Computed values

| crystal | case | functional | remark | E_form at the most stable site (OH beside 2 trapped e⁻, q = -1) [eV] |
|---|---|---|---|---|
| interstitial H in non-crystalline In-Si oxide of metal ratio In:Si = 5:1 | 155-atom sample no. 3, Fermi level at the conduction band minimum, against ½H2 | DD-PBE0 | a learned potential made the glass; not checked against measurements; includes a lasting rearrangement of the glass | -0.89 |